First-principles data

A surface Ru atom (bonded to 9 Ru, and to N of the adsorbate; 0.1 Å above the adsorbate-free surface's top heavy atom) beside intact adsorbed (3-aminopropyl)triethoxysilane on clean Ru(0001) (surface coverage 0.63 nm⁻²) was studied in r2SCAN on r2SCAN+rVV10 geometries, where its Bader charge on Ru in the ground state equals 0.10 e and its final-state Bader charge of Ru, including the core-hole charge equals -0.18 e. Within r2SCAN, an extra Ru atom in amorphous Ge2As3Se5 (charge +4, mean over cells' lowest sites) (remark: a learned potential made the glass; charge or spin leaves the guest in some cells; the guest binds to a flaw of the glass in some cells) is found to have a net atomic charge of Ru from Bader analysis of 0.23 e and a net magnetic moment (spin) of 0.0 Bohr magnetons.